{"compound": "Li2SiS3", "space_group": "Cmc21", "method": "DFT-HSE06", "calculated smallest direct gap [eV]": 4.406}